First-principles data

cristobalite-like GeSe2 (I-42d), interstitial Mg
functional: r2SCAN+rVV10
nearest-neighbor Mg-Se distance (charge state +2): 2.60 angstrom
nearest-neighbor Mg-Se distance (charge state 0): 2.53 angstrom

zinc-blende ZnSe (F4̄3m), magnesium in an interstitial position (Mgᵢ)
functional: HSE06
nearest-neighbor Mg-Se distance (charge state +2): 2.49 angstrom

monoclinic As2Se3 (P21/c), Mg on As's site, on the 4e site with 3 Se neighbours at a mean 2.42 Å
functional: r2SCAN+rVV10
nearest-neighbor Mg-Se distance (charge state +3): 2.59 angstrom
displacement of Mg from the lattice site in charge state +3: 2.32 angstrom
nearest-neighbor Mg-Se distance (charge state +1): 2.58 angstrom
displacement of Mg from the lattice site in charge state +1: 1.42 angstrom
nearest-neighbor Mg-Se distance (charge state -1): 2.53 angstrom
displacement of Mg from the lattice site in charge state -1: 0.29 angstrom

gamma-InSe (R3m), interstitial Mg
functional: DD-RSH-CAM
nearest-neighbor Mg-Se distance (charge state +2): 2.76 angstrom
nearest-neighbor Mg-Se distance (charge state +1): 2.71 angstrom

2H-WSe2 (P63/mmc), Mg on W's site
functional: DD-RSH-CAM
nearest-neighbor Mg-Se distance (charge state 0): 2.60 angstrom
displacement of Mg from the lattice site in charge state 0: 0.06 angstrom
nearest-neighbor Mg-Se distance (charge state -1): 2.60 angstrom
displacement of Mg from the lattice site in charge state -1: 0.04 angstrom